{"formula": "Ra₄CaCu₂O₆(CO₃)", "sg": "Amm2", "xc": "r²SCAN", "remark": "Its Cu is formally divalent, but has no moment here. Opposed spins weren't tried, and may lie lower and have a far wider gap, so this state and its values may be false", "nearest neighbours (C–O) [Å]": 1.29, "nearest neighbours (Cu–O) [Å]": 1.81, "nearest neighbours (Ca–O) [Å]": 2.26, "nearest neighbours (Ra–O) [Å]": 2.83}
{"formula": "AgCu₂SbS₄", "sg": "I4̄2m", "xc": "r²SCAN", "states at the Fermi level per eV per atom of its element (Ag 4d)": 0.001, "states at the Fermi level per eV per atom of its element (Cu 3d)": 0.005, "states at the Fermi level per eV per atom of its element (Sb 5s)": 0.00, "states at the Fermi level per eV per atom of its element (Sb 5p)": 0.00, "states at the Fermi level per eV per atom of its element (S 3p)": 0.003}
{"formula": "La6Mg23Se", "sg": "Fm-3m", "xc": "r²SCAN", "mean Bader charge (La) [e]": 1.09, "mean Bader charge (Mg) [e]": -0.22, "mean Bader charge (Se) [e]": -1.52}
{"formula": "K₂LaTa₅O₁₅", "sg": "P4/mbm", "xc": "r2SCAN + SOC", "valence spin splitting [meV]": 0.00, "valence spin splitting coefficient α [eV Å]": 0.00, "conduction spin splitting [meV]": 0.00, "conduction spin splitting coefficient α [eV Å]": 0.00}
{"formula": "Ca3Fe2O5Br2", "sg": "I4/mmm", "xc": "r2SCAN+U+rVV10", "theoretical band gap [eV]": 2.7}
{"formula": "Co3MnS4", "sg": "P-43m", "xc": "HSE06", "theoretical least direct gap [eV]": 2.36}
{"formula": "Rb₃NpO₄", "sg": "P2/c", "xc": "r2SCAN+U", "mean Bader basin volume (Rb) [Å³]": 25.9, "mean Bader basin volume (Np) [Å³]": 16.0, "mean Bader basin volume (O) [Å³]": 16.7}
{"formula": "ErGa₃", "sg": "Pm3̄m", "xc": "r²SCAN", "interband ε2 (3 eV)": 14, "interband ε2 (5 eV)": 6.3}
{"formula": "SrY7", "sg": "Fm-3m", "xc": "r²SCAN", "remark": "metallic, and in good metals electrons carry most of the heat", "bulk over shear modulus": 1.55, "longitudinal sound speed [km/s]": 3.92, "transverse sound speed [km/s]": 2.31, "mean sound speed [km/s]": 2.56, "Debye temperature [K]": 231, "minimum lattice thermal conductivity [W/(m K)]": 0.44}
{"formula": "Ta₃PdAu", "sg": "I4mm", "xc": "r²SCAN", "states at the Fermi level [per eV per atom]": 0.54}
{"formula": "AgCoF4", "sg": "Cmmm", "xc": "r2SCAN+U shifted to the HSE06 gap", "refractive index at 589 nm (along a)": 3.30, "refractive index at 589 nm (along b)": 1.74, "refractive index at 589 nm (along c)": 2.02}
{"formula": "IrTe6Cl3", "sg": "R-3c", "xc": "r2SCAN+rVV10 shifted to the HSE06 gap", "refractive index at long wavelengths": 3.18, "electronic permittivity": 10.1, "refractive index at 589 nm": 3.92, "birefringence at long wavelengths": 0.268, "birefringence at 589 nm": 0.459, "onset of direct absorption at 1 per μm [eV]": 2.00}
{"formula": "NbCo3Al2", "sg": "P4/mmm", "xc": "r²SCAN", "volume [Å³ per atom]": 12}
{"formula": "Y₄AsP₂Se", "sg": "P2/m", "xc": "r²SCAN", "formation energy [eV per atom]": -2.0}
{"formula": "Sr₈Mg₂Ag", "sg": "C2/m", "xc": "r²SCAN", "mean Bader charge (Sr) [e]": 0.96, "mean Bader charge (Mg) [e]": -2.49, "mean Bader charge (Ag) [e]": -2.66}
{"formula": "U₅Re₃C₈", "sg": "P4/mbm", "xc": "r²SCAN", "states at the Fermi level per eV per atom of its element (U 6d)": 0.17, "states at the Fermi level per eV per atom of its element (U 5f)": 1.31, "states at the Fermi level per eV per atom of its element (Re 5d)": 0.42, "states at the Fermi level per eV per atom of its element (C 2p)": 0.089}
{"formula": "ordered Hf₀.₅Zr₁.₅Pt", "sg": "P4mm", "xc": "r²SCAN", "states at Fermi level with spin-orbit coupling [per eV per atom]": 0.48, "cohesive energy with spin-orbit coupling [eV/atom]": 6.29}
{"formula": "NaNiHP₂O₇", "sg": "P1̄", "xc": "r2SCAN+U", "nearest neighbours (H–O) [Å]": 1.05, "nearest neighbours (P–O) [Å]": 1.50, "nearest neighbours (Ni–O) [Å]": 2.03, "nearest neighbours (Na–O) [Å]": 2.36}
{"formula": "Ba₄ZnTiTa₂O₁₂", "sg": "I4₁/amd", "xc": "r²SCAN", "electron mass (in the ab plane) [m_e]": 1.6, "electron mass (along c) [m_e]": 3.4}
{"formula": "K₃EuSi₃O₈(OH)₂", "sg": "Pnma", "xc": "r²SCAN", "electron effective mass [electron masses]": 14.00}
{"formula": "RuTeSe", "sg": "Fdd2", "xc": "r²SCAN", "distance to the next valence band [eV]": 0.28}
{"formula": "NiPtAu₂", "sg": "P4mm", "xc": "HSE06", "theoretical band gap [eV]": 0.0}
{"formula": "Ca2MgPt2In3", "sg": "Cm", "xc": "r²SCAN", "nearest neighbours (Mg–Pt) [Å]": 2.74, "nearest neighbours (Pt–In) [Å]": 2.76, "nearest neighbours (Ca–Pt) [Å]": 2.94}
{"formula": "NiPd₂Sn₄", "sg": "R3̄m", "xc": "r²SCAN", "resistivity times mean free path along worst axis [×10⁻¹⁶ Ω m²]": 22.8}